Simulation summary

strontianite (strontium carbonate) / revTPSS / calculated band-gap energy: 4.75 eV